Calculated properties

* wurtzite AlN with 16.7% Ca and 8.33% V on the cation sublattice, stress-free, one quasi-random Al36Ca8V4N48 cell: DFT-HSE06 ε_11^S (static, ⊥ c) 10.07, static relative permittivity ε_r along c at constant strain 11.64